First-principles data

Within LAK, CGe2O2 [#119] (remark: doubtful: differences from other cells or methods may come from unequal k-meshes, smearings or other settings) is found to have a harmonic mean of the directional hole effective masses of 0.690 m0.